Simulation summary

formula & system & functional & remark & quadrupole coupling C_Q of ¹⁷O [MHz] \\
\hline
am-InGaZnO₄ & O atom (bonded to 1 In, 1 Ga and 2 Zn; 3.62 Å from the defect) at an O vacancy (charge +2; the missing O was bonded to 2 Ga and 1 Zn; nearest metals Ga at 1.6 Å, Zn at 1.9 Å, Zn at 2.5 Å, Ga at 2.8 Å and Zn at 3.1 Å) & LAK on r2SCAN geometries & such values missed their lab check; a learned potential made the glass; includes a lasting rearrangement of the glass & -1.88 \\